Simulation summary

## AgCuAl2S4 (Pc)
r2SCAN results
crystal density: 3.72 g/cm³
decomposition energy ΔEd (compound minus competing phases): 19 meV/atom
atomization energy per atom: 4.14 eV per atom

## NaV4O8 (C2/m)
r2SCAN+U results
crystal density: 4.20 g/cm³
decomposition energy ΔEd (compound minus competing phases): 13 meV/atom
total DOS at the Fermi energy: 0.13 per eV per atom

## Co3ZnGa3 (Pmmm)
r2SCAN results
crystal density: 8.30 g/cm³
decomposition energy ΔEd (compound minus competing phases): 19 meV/atom
atomization energy per atom: 3.60 eV per atom
total DOS at the Fermi energy: 0.25 per eV per atom

## MgCo2Be8Si (R3m)
r2SCAN results
crystal density: 3.81 g/cm³
decomposition energy ΔEd (compound minus competing phases): 54 meV/atom
atomization energy per atom: 4.01 eV per atom

## spinel CdIn2S4
r2SCAN results
crystal density: 4.81 g/cm³
decomposition energy ΔEd (compound minus competing phases): -36 meV/atom
atomization energy per atom: 3.33 eV per atom
lab value: density 4.85 g/cm³ (cadmoindite)

## ZrO2 (C2/c)
r2SCAN results
crystal density: 4.45 g/cm³
decomposition energy ΔEd (compound minus competing phases): 166 meV/atom
atomization energy per atom: 7.37 eV per atom
lab value: ZrO2 (monoclinic, P21/c): density 5.83 g/cm³; ZrO2 (phase not stated): cohesive energy 7.573 eV per atom (heats of formation)

## MoRh2Cu (Cmcm)
r2SCAN results
crystal density: 11.15 g/cm³
decomposition energy ΔEd (compound minus competing phases): 89 meV/atom
atomization energy per atom: 5.20 eV per atom
total DOS at the Fermi energy: 0.45 per eV per atom

## Be3Sb2P4 (P2221)
r2SCAN+rVV10 results
crystal density: 3.72 g/cm³
decomposition energy ΔEd (compound minus competing phases): 88 meV/atom
atomization energy per atom: 3.70 eV per atom
total DOS at the Fermi energy: 0.02 per eV per atom

## Y4InN5 (P2/m)
r2SCAN results
crystal density: 6.04 g/cm³
decomposition energy ΔEd (compound minus competing phases): 52 meV/atom
atomization energy per atom: 5.82 eV per atom

## In2SiO5 (Pnma)
r2SCAN results
crystal density: 5.39 g/cm³
decomposition energy ΔEd (compound minus competing phases): 50 meV/atom
atomization energy per atom: 5.21 eV per atom

## Sc2Fe3Co (R-3m)
r2SCAN results
crystal density: 6.05 g/cm³
decomposition energy ΔEd (compound minus competing phases): -19 meV/atom
atomization energy per atom: 4.71 eV per atom
total DOS at the Fermi energy: 0.32 per eV per atom

## Sr5O3 (P21/m)
r2SCAN results
crystal density: 3.88 g/cm³
decomposition energy ΔEd (compound minus competing phases): 60 meV/atom
atomization energy per atom: 4.36 eV per atom
total DOS at the Fermi energy: 0.28 per eV per atom

## Pa2GaC2 (I4/mmm)
r2SCAN results
crystal density: 11.26 g/cm³
atomization energy per atom: 6.61 eV per atom
total DOS at the Fermi energy: 0.622 per eV per atom

## Zn2S3 (P21)
r2SCAN+rVV10 results
crystal density: 3.60 g/cm³
decomposition energy ΔEd (compound minus competing phases): 25 meV/atom
atomization energy per atom: 3.27 eV per atom

## BaLaO2 (R-3m)
r2SCAN+rVV10 results
crystal density: 6.84 g/cm³
decomposition energy ΔEd (compound minus competing phases): 37 meV/atom
atomization energy per atom: 6.06 eV per atom
total DOS at the Fermi energy: 0.33 per eV per atom

## Ba2GeSiP4 (P1)
r2SCAN results
crystal density: 3.95 g/cm³
decomposition energy ΔEd (compound minus competing phases): 123 meV/atom
atomization energy per atom: 3.99 eV per atom

## YFeSc2O6 (P63/mmc)
r2SCAN+U results
crystal density: 3.58 g/cm³
decomposition energy ΔEd (compound minus competing phases): 313 meV/atom

## TiSbTe4 (P1)
r2SCAN+rVV10 results
crystal density: 6.04 g/cm³
decomposition energy ΔEd (compound minus competing phases): 13 meV/atom
atomization energy per atom: 3.41 eV per atom
total DOS at the Fermi energy: 0.21 per eV per atom

## Ag4Cu5O10 (C2/m)
r2SCAN results
crystal density: 6.62 g/cm³
decomposition energy ΔEd (compound minus competing phases): 58 meV/atom
atomization energy per atom: 3.58 eV per atom
total DOS at the Fermi energy: 0.34 per eV per atom

## BaNiAlSi2 (P-6m2)
r2SCAN results
crystal density: 4.63 g/cm³
decomposition energy ΔEd (compound minus competing phases): 18 meV/atom
atomization energy per atom: 4.45 eV per atom
total DOS at the Fermi energy: 0.36 per eV per atom

## Sr2RhSe3F (Pnma)
r2SCAN results
crystal density: 5.62 g/cm³
decomposition energy ΔEd (compound minus competing phases): 150 meV/atom
atomization energy per atom: 4.46 eV per atom

## Mo2PdCu (Pmma)
r2SCAN results
crystal density: 10.32 g/cm³
decomposition energy ΔEd (compound minus competing phases): 28 meV/atom
atomization energy per atom: 4.85 eV per atom
total DOS at the Fermi energy: 0.50 per eV per atom

## Na4MoSe5 (P213), spin polarization neglected
r2SCAN results
crystal density: 3.62 g/cm³
atomization energy per atom: 3.11 eV per atom

## ZrCoGe (P-62m)
r2SCAN results
crystal density: 7.88 g/cm³
decomposition energy ΔEd (compound minus competing phases): 12 meV/atom
atomization energy per atom: 5.44 eV per atom
total DOS at the Fermi energy: 0.37 per eV per atom